BaFeGe2 in C2/m | r²SCAN | field gradient Vzz (Ba): -2.27 ×10²¹ V/m² | field gradient's asymmetry (Ba): 0.99 | quadrupole coupling size (Ba): 13.0 MHz | highest NQR line (Ba): 7.47 MHz | field gradient Vzz (Fe): 3.74 ×10²¹ V/m² | field gradient's asymmetry (Fe): 0.73
C6H5CuOS in P212121 | r2SCAN+rVV10 | field gradient Vzz (Cu): 11.5 ×10²¹ V/m² | field gradient's asymmetry (Cu): 0.10 | quadrupole coupling size (Cu): 61.4 MHz | highest NQR line (Cu): 30.7 MHz | field gradient Vzz (O): -14.8 ×10²¹ V/m² | field gradient's asymmetry (O): 1
NbTaP in Pnma, no. 62 | r²SCAN | reflectance (450 nm): 52 % | reflectance (550 nm): 55 % | reflectance (633 nm): 56 % | reflectance (650 nm): 56 %
AlZn5Cu4 in C2/m, no. 12 | r²SCAN | states at the Fermi level: 0.26 per eV per atom
C7H11N3O3 in P-1, no. 2 | r2SCAN+rVV10 | mean Bader basin volume (C): 8.6 Å³ | mean Bader basin volume (H): 4.3 Å³ | mean Bader basin volume (O): 19.0 Å³ | mean Bader basin volume (N): 12.8 Å³
AlAu3La3 in C2/m, no. 12 | r²SCAN | mean Bader charge (La): 1.45 e | mean Bader charge (Au): -1.80 e | mean Bader charge (Al): 1.04 e
U2BiN2 in I4/mmm, no. 139 | r²SCAN | states at the Fermi level: 0.58 per eV per atom
ZnPtBa2 in Amm2, no. 38 | r²SCAN | electrons per atom (filled shells, Ba 5p): 6.0 | band centre from the Fermi level (filled shells, Ba 5p): -14.24 eV | electrons per atom (filled shells, Pt 5d): 9.5 | band centre from the Fermi level (filled shells, Pt 5d): -2.87 eV | electrons per atom (filled shells, Zn 3d): 10 | band centre from the Fermi level (filled shells, Zn 3d): -7.39 eV